Calculated properties

When AuCuSn2 (Pnnm) (+1.5% equibiaxial strain in (100)) is calculated with PBE, the largest Au–ligand distance in the first coordination shell is 2.895 Å and the strain component in the direction normal to (100) is -0.915 %.